First-principles data

We ran DFT (r2SCAN) on the (111) surface of FeAl3 [P42/mnm] (no spin) and found that its specific surface energy is 1.9 J/m².